Calculations on Ba2BiInS5 [Cmc21] with B3LYP yield a computed least direct gap of 3.01 eV.
With vdW-DF2, we obtain for GdPd [Cmcm] (remark: in its own antiferromagnetic order) a magnetic moment of 0.00 μB per atom.